DFT results

With r2SCAN+rVV10, we obtain for an antipolar Pbca Hf0.5Zr0.5O2 (010) slab in vacuum (6 cation layers) (indexed with a = 10.0 Å, b = 5.2 Å, c = 5.1 Å, alternating Hf/Zr layers, coverage of 2 HF per 51 Å² surface cell on each side) (remark: not checked against measurements; sensitive to the arrangement of H) an interlayer relaxation between cation layers 1 and 2 relative to the bulk (numbered from the surface with the higher vacuum level) of -1.3 %, an interlayer relaxation between cation layers 2 and 3 relative to the bulk (numbered from the surface with the higher vacuum level) of 0.4 %, an interlayer relaxation between cation layers 3 and 4 relative to the bulk (numbered from the surface with the higher vacuum level) of -0.2 %, an interlayer relaxation between cation layers 4 and 5 relative to the bulk (numbered from the surface with the higher vacuum level) of 0.3 % and an interlayer relaxation between cation layers 5 and 6 relative to the bulk (numbered from the surface with the higher vacuum level) of -1.1 %.